DFT results

r²SCAN predicts that rhombohedral Sb2 Th1 Y1 in R-3m has a r2SCAN electron-phonon resistivity at 300 K in the lowest-resistivity direction of 18.33 μΩ·cm, a resistivity anisotropy ρ_max/ρ_min (r2SCAN) of 1.18, a ρ_ph(77 K) from Ziman's formula with r2SCAN of 3.92 μΩ·cm, a r2SCAN phonon-limited TCR at 300 K of 0.35 % per K, a Drude scattering time τ at 300 K of 14.2 fs and a Drude plasma frequency calculated with r2SCAN of 4.11 eV.
r2SCAN+rVV10 predicts that hexagonal Na1 Nb1 O2 in P6_3/mmc has a magnetic moment per atom of 0.00 Bohr magnetons per atom.
the Bethe-Salpeter equation (on r2SCAN's bands) predicts that monoclinic strontium selenite (SrSeO3) in P2_1/m has a lowest singlet exciton binding energy from the Bethe–Salpeter equation of 1.010 eV, an E(first bright exciton) − E(S_1) of 0.000 meV, a total oscillator strength per unit volume of the lowest-energy bright exciton of 0.84 per nm³, an oscillator strength of the first bright exciton along its strongest polarization direction of 2.5 per nm³ and an E(S_1) − E(T_1) of 774.4 meV.
r²SCAN predicts that HgGaBSe4 in Pc has an electronic dielectric constant of 8.23.
r²SCAN gives tetragonal F6 In1 K1 Rb2 in I4/m a ρ_calc of 3.90 g/cm3, an energy relative to competing phases of -12 meV per atom and a cohesive energy of the solid of 4.00 eV/atom.
r2SCAN+rVV10 predicts that orthorhombic indium oxybromide (InOBr) in Pmmn has a wavenumber of the softest optical phonon of 50 cm-1, a top of the phonon spectrum at Γ with the LO–TO correction applied of 631 cm-1 and a total bandwidth of hyperbolic dispersion of 304 cm-1.
r²SCAN predicts that trigonal Al1 Ca1 Si3 in P3m1 has an atomic volume of 20.5 Å^3/atom.
Measurements on PbCO3 (Pnma) find a band gap of 4.4 eV. HSE predicts that rhombohedral lead carbonate (PbCO3) in R3m has a calculated E_gap of 4.90 eV.
r2SCAN, from the optical spectrum gives cubic Ca4 In3 Si1 in Im-3m a free-carrier plasma frequency ω_p of 5.71 eV.
the Bethe-Salpeter equation (on r2SCAN's bands) gives triclinic Al3 F13 In2 K2 in P-1 a lowest singlet exciton binding energy from the Bethe–Salpeter equation of 1.055 eV, an E(first bright exciton) − E(S_1) of 0.000 meV, an energy difference ΔE between the first non-dark singlet state and the lowest singlet state of 0.000 meV, a total oscillator strength per unit volume of the lowest-energy bright exciton of 3.01 per nm³, an oscillator strength of the first bright exciton along its strongest polarization direction of 9.0 per nm³ and an E(S_1) − E(T_1) of 537.4 meV.
DD-r2SCANH with spin-orbit coupling predicts that rhombohedral Au3 Cs3 Sb2 in R-3m has a calculated E_gap of 1.91 eV.
r2SCAN+rVV10 predicts that cubic Pt1 Te3 Y4 in Pm-3m has a magnetic moment per atom of 0.16 Bohr magnetons per atom.
r²SCAN gives L21 Ru2VGa a ρ_calc of 10.06 g/cm3, an energy relative to competing phases of -146 meV per atom, a cohesive energy of the solid of 5.58 eV/atom and a DOS at E_F of 0.13 per eV per atom.
isotropic Eliashberg theory in PBEsol predicts that beta-niobium monohydride has an isotropic Eliashberg T_c of 0.0 K.
PBEsol, Reuss's bound at 300 K gives tetragonal Ru1 Si3 Zr1 in I4mm a B_R (300 K, PBEsol) of 142 GPa.
r2SCAN+rVV10 predicts that monoclinic Ac1 Ba2 Cl1 N2 in Cm has a static k value of 71.6.